DFT results

Ta2Co3Al3 (space group P4mm); MACE-MPA-0 (machine-learned potential); cell volume per atom: 13.9 Å3/atom